First-principles data

According to ωB97X-D3(BJ), the gas-phase reaction CH3CH2OH + Si(OCH3)(OSiH3)3 → Si(OH)(OSiH3)3 + CH3CH2OCH3 (second reactant: a molecular model of a methoxy group; surface modeled: silica) has a H-O distance (reacting bond in the first reactant) of 0.96 Å, a H-O Mayer bond order (reacting bond in the first reactant) of 0.98, a C-O distance (reacting bond in the second reactant) of 1.42 Å, a C-O Mayer bond order (reacting bond in the second reactant) of 0.87 and a Hirshfeld charge on the C in the second reactant of -0.02 e.
At the RPBE on r²SCAN+rVV10 geometries level, a shorted metal-ferroelectric-metal structure of Pca2_1 Hf0.5Zr0.5O2(111) with Ru(0001) as top and bottom electrodes (6 cation planes thick, ordered alloy, hcp Ru strained to fit the film, abrupt single-domain model, polarization counted from cubic fluorite, with W in place of all the outermost cations and 1 O added for each outermost cation at its top interface, polarized away from the top interface) (remark: the same calculation in HSE06 missed its lab check; the film became distorted at an interface) shows an electron barrier (interface that the polarization points away from) of 1.57 eV, an electron barrier (interface that the polarization points toward) of 1.78 eV, a hole barrier (interface that the polarization points away from) of 2.50 eV and a hole barrier (interface that the polarization points toward) of 2.29 eV.
At the DFT (r2SCAN) level, a free-standing 4.97 nm thick (111) film of NiSi2 (Fm-3m) (48 atomic layers, both faces Si-terminated and cut 0.78 Å above the next Ni layer) shows a relaxed interlayer spacing (layers 1 and 2 from the top) of 0.707 Å, a relaxed interlayer spacing (layers 2 and 3 from the top) of 0.694 Å and a relaxed interlayer spacing (layers 3 and 4 from the top) of 1.590 Å.
According to r²SCAN on HSE06 geometries, interstitial Au in alpha-quartz SiO2 (P3221) (charge 0, spin 1/2, about C1 symmetry, nucleus: O with 2 Si at 1.62 to 1.63 Å, 2.65 Å from the atom with the most spin) (remark: this charge is never the stable one; in a test radical the isotropic part was over 25% off the all-electron value) has an isotropic ¹⁷O hyperfine coupling a of -18.2 MHz and an axial ¹⁷O hyperfine coupling b (A∥ = a + 2b) of -2.39 MHz.
At the PBEsol on HSE06 geometries level, interstitial O in α-Al2O3 (R-3c) (charge +1, spin 1/2, about C1 symmetry, nucleus: O with 1 O at 1.33 Å and 1 Al at 1.76 Å, part of the defect and with the most spin) shows an isotropic ¹⁷O hyperfine coupling a of -18.1 MHz, an axial ¹⁷O hyperfine coupling b (A∥ = a + 2b) of -83.4 MHz, a quadrupole coupling eQVzz/h of ¹⁷O of 14.1 MHz and a net spin on the atom (in its Voronoi cell) of 0.458 electrons.
At the r²SCAN+rVV10 level, gadolinium-doped wurtzite GaN (8.33% of cation sites) ((0001) film, equibiaxial strain -3%, one SQS realization, cell contents Ga44Gd4N48) (remark: not checked against measurements) shows a static permittivity perpendicular to c (at fixed strain) of 9.63 and a static permittivity along c (at fixed strain) of 11.06.
At the hybrid DFT (HSE06) level, Ag_Zn in zinc(II) oxide (M_tot = 2 μ_B at q = +1, M_tot = 1 μ_B at q = 0) (remark: such values missed their lab check) shows an emission width at 0 K (electron capture at charge +1) of 0.38 eV.
According to r²SCAN+rVV10, a freestanding (010)-oriented ZrO2 thin film 6 cation layers thick, cut from the ferroelectric orthorhombic Pca2_1 phase (c as the polar axis, biaxial strain of -3%, no adsorbates) (remark: not checked against measurements; the k-mesh can miss a band edge) has an ionisation energy (face with the higher vacuum level) of 7.66 eV, an ionisation energy (face with the lower vacuum level) of 7.62 eV, an electron affinity (face with the higher vacuum level) of 3.75 eV, an electron affinity (face with the lower vacuum level) of 3.72 eV and a calculated band gap (counting any surface states) of 3.91 eV.
At the LAK on r²SCAN geometries level, SnO2 (P42/mnm) with Zr on 4.17% of the Sn sites (1.1×10²¹ cm⁻³) (periodic array of neutral dopants, at the undoped r2SCAN lattice, no spin-orbit coupling) (remark: not checked against measurements) shows a mean energy of the second-lowest Zr d level in the conduction band (above the valence band edge) of 5.59 eV, a bottom of the second-lowest Zr d level in the conduction band (above the valence band edge) of 4.95 eV, a top of the second-lowest Zr d level in the conduction band (above the valence band edge) of 5.90 eV, a filling of the second-lowest Zr d level in the conduction band of 0.0 % and a share on Zr of the second-lowest Zr d level in the conduction band of 59 %.
According to HSE06 (partly with r²SCAN force constants) + T-matrix and Boltzmann transport, Cl_N in gallium(III) nitride (defect charge +2, concentration 1e20 cm⁻³, carrier-phonon scattering not included) (remark: the same calculation in r2SCAN missed its lab check on dopants that give free carriers) has a mean phonon-defect scattering rate from the mass change alone (1 THz) of 0.0040 ns⁻¹, a mean phonon-defect scattering rate from the mass change alone (1.5 THz) of 0.021 ns⁻¹, a mean phonon-defect scattering rate from the mass change alone (2 THz) of 0.066 ns⁻¹, a mean phonon-defect scattering rate from the mass change alone (3 THz) of 0.36 ns⁻¹, a mean phonon-defect scattering rate from the mass change alone (4 THz) of 1.5 ns⁻¹ and a mean phonon-defect scattering rate from the mass change alone (6 THz) of 1.9 ns⁻¹.
At the DFT (r2SCAN) level, phosphorus at the coincidence-lattice interface of ruthenium (0001) with the nitrogen-terminated (111) face of TiN (on the most strongly compressed Ru site, 1.01 nm²/solute, 16:13 matched surface cells, rotated 13.9°, TiN strained by 0.3%/0.3%) (remark: not checked against measurements; an idealized interface, with no sites tried inside the TiN) shows a segregation energy from a substitutional site in bulk Ru (negative if bound) of -0.72 eV.
At the harmonic transition-state theory on rev-vdW-DF2 level, the reaction N(CH3)2* → CH3NCH2* + H* on Si-terminated HfSi(210) (axes b < c < a) (remark: this method missed its lab check on barriers) shows a log10 of the forward rate constant in s⁻¹ (200 °C) of 4.3, a log10 of the forward rate constant in s⁻¹ (300 °C) of 5.6, a log10 of the forward rate constant in s⁻¹ (400 °C) of 6.6 and a log10 of the backward rate constant in s⁻¹ (300 °C, per site at unit coverages) of 7.6.
At the ωB97X-D3(BJ) level, the gas-phase reaction Mo(CO)5 + B(OH)(OSiH3)2 → MoH(OB(OSiH3)2)(CO)5 (second reactant: a molecular model of boron's hydroxyl; surface modeled: silica) shows an activation entropy at 298 K and 1 bar (from separated reactants, singlet path) of -173.0 J/(mol K) and a zero-point contribution to the activation enthalpy (from separated reactants, singlet path) of -13.0 kJ/mol.
According to rev-vdW-DF2, the reaction Hf(N(CH3)2)(NH2)* → Hf(HN(CH3)2)(NH)* on Hf/N-terminated HfN(100) (remark: this method missed its lab check; the program warned about an electronic state) has an activation barrier from the adsorbed reactant of 2.08 eV.
At the harmonic transition-state theory on RPBE//rev-vdW-DF2 level, the ligand detachment step from AlH(hfac)* to AlH* + hfac* at the Ir(111) surface (hfac: hexafluoroacetylacetonate) (remark: a bond is so stretched that an adsorbate may be little more than its pieces) shows a log10 of the forward rate constant in s⁻¹ (200 °C) of -5.8, a log10 of the forward rate constant in s⁻¹ (300 °C) of -2.5 and a log10 of the forward rate constant in s⁻¹ (400 °C) of -0.3.
At the DFT (PBEsol) level, polar orthorhombic (Pca21) ZrO2 with Ge on 6.25% of the cation sites ((001) film at 0% biaxial strain, one quasi-random Zr30Ge2O64 cell, uniform polarization reversal through the tetragonal structure) (remark: not checked against measurements) shows a switching barrier of 23.3 meV per formula unit, an energy of the reversed state relative to the start, with the dopants left in place of 9.5 meV per formula unit and a spontaneous polarization (half the charge switched along c) of 45.0 μC/cm².
At the r²SCAN on r²SCAN+rVV10 geometries level, one H2 molecule in amorphous TiO2 (at one cell's bottleneck, in a ring of 5 Ti and 5 O atoms, centred 1.64 Å from the nearest atom of the undisturbed glass, closest contact H to O 1.85 Å) (remark: not checked against measurements; a learned potential made the glass; for the intact gas, which may also react with the glass; a lower path may be missing) shows a barrier to permeation (highest point of the easiest path through the glass, relative to the free gas) of 1.83 eV and a barrier to diffusion (highest point of the easiest path through the glass, relative to the lowest site) of 1.69 eV.
According to DLPNO-CCSD(T)/CBS//B3LYP-D4 plus ωB97M-V/SMD solvation, the Si–H bond-breaking reaction of silicon with H3PO4 in aqueous media (cluster model: SiH(SiH3)2–H) (3 more waters included explicitly, 1 mol dm⁻³ etchant, proceeds directly with no adduct) (remark: this method missed its lab check) has a Gibbs energy barrier at 25 °C (largest rise from the reactants or any minimum reached first) of 127.9 kJ/mol and a log10 of the Eyring rate per bond in s⁻¹ (25 °C, 1 mol/L of etchant) of -9.6.
According to r²SCAN with HSE06 band edges, H_C in 4H-carborundum (at the 2a Wyckoff position, CN = 4 (Si), d_avg = 1.89 Å, growth conditions most favourable for incorporation, Δμ(H) = -0.71 eV, Δμ(C) = -0.59 eV, zero = pure element) (remark: an unsure finite-size correction; not checked against measurements) has a formation energy with Fermi level at valence band top (charge +3) of 1.20 eV and a formation energy with Fermi level at valence band top (charge -3) of 14.86 eV.
According to rev-vdW-DF2, a 6-atom Al cluster on bare β-Si3N4(0001) (lowest form found, unreacted with the surface) (remark: the same calculation in r2SCAN+rVV10 missed its lab check; the surface is metastable, as it has a lower form; the flat form isn't level) has a binding energy per atom against isolated adatoms (positive if bound) of -0.24 eV, an energy to detach one atom as an isolated adatom of -0.09 eV, an energy per atom relative to the bulk metal of -0.90 eV, a binding energy per atom against free atoms (positive if bound) of 4.25 eV and an energy to split into adsorbed clusters of 3 and 3 atoms of -0.89 eV.
At the optB88-vdW//rev-vdW-DF2 level, the reaction HCl* + O* → OH* + Cl* on Si-terminated C54-TiSi2(111) (remark: the same calculation in rev-vdW-DF2 missed its lab check; a lower minimum lies just before the saddle; the top lies below the separated reactants or products) shows an activation barrier from the separately adsorbed reactants of -0.03 eV.
At the hybrid DFT (HSE06) level, the V_B–C_N center in cubic boron nitride (ground-state configuration in each charge state) (remark: not checked against measurements) shows a lowest principal value of the elastic dipole (positive if it expands the crystal) (charge 0) of 0.0 eV, a middle principal value of the elastic dipole (positive if it expands the crystal) (charge 0) of 9.3 eV and a highest principal value of the elastic dipole (positive if it expands the crystal) (charge 0) of 9.3 eV.
According to hybrid DFT (HSE06), F on O's site in amorphous In-Ga-Zn oxide (In:Ga:Zn = 3:1:2) (Fermi level at the conduction band minimum, against ½F2 and ½O2) (remark: a learned potential made the glass; not checked against measurements; some sites trap no further electrons; some of its traps are shallow in r2SCAN, and may ionise in a larger cell) has a standard deviation over sites of the formation energy (charge -1) of 0.64 eV.
According to RPBE//r²SCAN+rVV10, the reaction 1/2 F2(g) → F(surface) on F-adsorbed Al(110) (θ = 13.3 F/nm², initially adsorbate-free surface) (0.90 nm² supercell) (remark: r2SCAN+rVV10 missed its lab check; a rebuilt layer, which a real surface needn't reach) has a mean reaction energy (from zero up to this coverage) of -4.25 eV and a mean reaction energy (from 8.9 per nm² up to this coverage) of -4.24 eV.